DFT results

Ti2CaBaO6 (P4mm), (001) plane strained biaxially by -1.5% by MACE-MPA-0 (machine-learned potential) → atomic volume 13.2 Å³/atom
zinc-blende BeSe (F-43m), -2% uniaxial strain along [110] by PBEsol → strain energy 3.097 meV per atom, uniaxial normal stress (compression negative) -2.907 GPa